amorphous phase of In-Ga-Zn-O with 5:1:6 cation stoichiometry, In atom (neighbours O at 2.14, 2.15, 2.16, 2.18, 2.20 and 2.33 Å; nearest metal Zn at 3.13 Å; 5.2 Å from the defect) at an O vacancy (charge +1; the missing O was bonded to 2 In and 2 Zn; nearest metals In at 2.0 Å, Zn at 2.0 Å, In at 2.5 Å, Zn at 2.7 Å and Zn at 3.1 Å) by HSE06 on r2SCAN geometries (remark: not checked against measurements; a learned potential made the glass; it may ionize in a larger cell; this method's Ga and In couplings were 30 to 70% too small in two measured radicals; the isotropic part lacks core polarization; this form is never the stable one in HSE06) → A_iso(¹¹⁵In) 288 MHz, A_min(¹¹⁵In) (hyperfine principal value of smallest magnitude) 281 MHz, middle eigenvalue of the In-115 hyperfine matrix (ordered by magnitude) 282 MHz, strongest principal hyperfine coupling to the indium-115 nucleus 301 MHz
GaAs (F-43m), ordered alloy with Be on 1 of 8 Ga sites, neutral Ga7BeAs8 cell of symmetry F-43m, in shear on (111) along [11-2], other stresses relaxed by r²SCAN → separation of the beryllium–arsenic neighbours most extended by the load when sheared to 17.5% strain 2.332 Å, separation of the beryllium–arsenic neighbours most extended by the load when sheared to 21% strain 2.347 Å, separation of the beryllium–arsenic neighbours most extended by the load when sheared to 24.5% strain 2.364 Å, separation of the beryllium–arsenic neighbours most extended by the load when sheared to 28% strain 2.383 Å, separation of the beryllium–arsenic neighbours most extended by the load when sheared to 31.5% strain 2.403 Å, separation of the beryllium–arsenic neighbours most extended by the load when sheared to 35% strain 2.426 Å
intermediate in the aqueous cleavage of the B-O bond of BF2-OSi(OH)3 (a cluster model of borosilicate glass) by HF2⁻, 3 further explicit waters, etchant at 1 mol/L, associative path; at this point: adduct by ωB97M-V/SMD//B3LYP-D4 → B-O Wiberg bond order (bond to the leaving group) 0.78, IAO partial charge of the central B 1.05 e, IAO charge on the leaving O -0.92 e
rutile SnO2 (P42/mnm), vacancy of O next to interstitial H, charge +1, C2v symmetry, local vibrational mode: the 3rd highest of 3 by r²SCAN (remark: the H fills the vacancy; may lie within the host's longitudinal optical band) → proportion of the vibrational mode's kinetic energy localised on the hydrogen of the defect 0.94, vibration angle of the defect's H atom with respect to the c-axis 90 °
alpha-AlF₃ (R3̄c), S_F by HSE06 (remark: not checked against measurements) → zero-phonon line (ZPL) for hole capture at q = -1 6.40 eV, relaxation energy E_rel (hole capture, initial charge -1) 1.50 eV, mean energy of the phonons coupled to hole capture by a centre of charge -1 70 meV, S (Huang–Rhys, lower bound) for h⁺ capture at q = -1 21.3, ΔE_b (classical, nonradiative hole capture, q = -1) 4.00 eV, emission maximum assuming radiative hole capture by a center of charge -1 4.90 eV
aqueous wet-etch step in which HCl breaks the Ge-H bond of GeH(GeH₃)₂-H (a cluster model for germanium), 3 more waters included explicitly, 1 mol dm⁻³ etchant with its components already associated, proceeds directly with no adduct by r2SCAN-D4/SMD//B3LYP-D4 (remark: this method missed its lab check; the change with temperature is unreliable; ωB97M-V's barriers for Ge and SiGe are far above those from measured etch rates) → log10 of the Eyring rate constant per bond (s⁻¹) at 80 °C and 1 M preassociated etchant -4.4
product complex of the gas-phase ligand exchange TiCl4 + Al(N(CH3)2)3 → Ti(N(CH3)2)Cl3 + Al(N(CH3)2)2Cl, calculated as a singlet by r2SCAN-D4//ωB97X-D3(BJ) (remark: not checked against measurements) → relative enthalpy at 298 K (vs. separated reactants) -192.8 kJ mol⁻¹
the gas-phase reaction AlH2(NH2) → AlH2 + NH2 by a collision-limit estimate on ωB97M-V//PBE0-D3(BJ) (remark: not checked against measurements) → log10 of an upper bound on the high-pressure rate constant in s⁻¹ at 200 °C -33.1, log10 of an upper bound on the high-pressure rate constant in s⁻¹ at 300 °C -24.2, log10 of an upper bound on the high-pressure rate constant in s⁻¹ at 400 °C -18.0
brookite TiO₂(001) (Pbca, free-standing slab, 2 cation layers), indexing cell: 9.2 × 5.4 × 5.1 Å, adsorbates: none by HSE06 on r2SCAN+rVV10 geometries (remark: not checked against measurements; the film left that phase as it relaxed, and what it became depends on the search) → surface excess energy per unit area relative to the parent crystal, averaged over both sides 0.502 J m⁻², absolute vacuum-level difference between the two surfaces 0.00 eV
Mo (Im3̄m), unsupported (110) film with a thickness of 1.12 nm, made, 5 atomic planes, ordered array of 7.1 Cl adatoms per nm² on the upper surface, at 300 K, current flow in the [11̄1̄] direction by r²SCAN (remark: not checked against measurements; the adsorbed atoms are so close that they probably repel and overlap) → width-normalised Sharvin conductance G_Sh/W 13.7 G₀/nm, ballistic conductance per unit cross-sectional area 0.954 ×10¹⁵ S/m², ballistic conductance per unit area relative to bulk 0.793, σ/σ_bulk (same constant τ) 0.555, ballistic conductance ratio G/G_clean (same crystallographic direction) 0.719
solid Ga(CH2tBu)(acac)(Me) (CH2tBu has SMILES CC(C)(C)[CH2-]), hypothetical molecular crystal isostructural with its indium counterpart, space group P21/c, 4 formula units per primitive cell by rev-vdW-DF2 → ρ_calc 1.326 g/cm³, lattice constant along the unique axis 7.028 Å
Pd₂Si (P6̄2m) by r²SCAN (remark: not checked against measurements) → area-normalised bulk conductance in the ballistic limit ([21̄1̄0] direction, 300 K) 0.357 ×10¹⁵ S/m²
CH3OH adsorbed on Ru(10-15) precovered with 1.8 PhEt per nm², 1.69 nm² cell, PhEt: ethylbenzene by rev-vdW-DF2 (remark: this method missed its lab check on clean surfaces; the clean surface's cell may differ in width) → change in adsorption energy relative to the clean surface (positive = weaker binding) 0.37 eV
Zr segregant at the N-terminated Cu(111)/WC-type TaN(0001) coincidence interface, substitution at the most compressed Cu site, coverage one solute per 0.66 nm², 4 and 3 surface cells matched, relative rotation 30°, TaN strained -0.6% and -0.6% by r²SCAN (remark: not checked against measurements; an idealized interface, with no sites tried inside the TaN; the two sides sheared, so it depends on the coverage) → E_seg vs. substitutional solute in bulk Cu (E_seg < 0: segregation favored) -0.12 eV
stack of orthorhombic Hf0.5Zr0.5O2 between TiN(111) electrodes with 5.6 more O per nm², at interface 1 by r²SCAN (remark: one small model of the interface; the same calculation in HSE06 failed its lab check on electron barriers) → hole injection barrier from the electrode Fermi level into the oxide valence band 4.30 eV
Si (Fd3̄m), substitutional C on the Si site at the 90° Shockley partial dislocation, Burgers vector 1/6⟨112⟩, line along ⟨110⟩, glide plane (111), core structure: glide set, with the double-period reconstruction, one defect per 15.4 Å of line by HSE06 on r2SCAN geometries (remark: not checked against measurements) → stable q (core site, E_F − E_V = E_g/2) 0.00 e, most stable charge state in the bulk with the Fermi level at mid-gap 0.00 e